Computed values

Compound & Space group & Functional & Remark & Formation enthalpy [eV per atom] \\
\hline
PtSn4 & Ccce & PET-MAD-S 1.6 (machine-learned potential) & - & -0.22 \\
orthorhombic TeSnO₄ & Cmmm & r2SCAN meta-GGA & doubtful: it includes the strain energy of another functional's geometry & -1.34 \\
tetragonal TaNb₂Ru₃ & P4/mmm & SevenNet-0 (machine-learned potential) & - & -0.25 \\
orthorhombic IrNiSi₂ & Pmn2₁ & PET-OMat-S (machine-learned potential) & - & -0.60 \\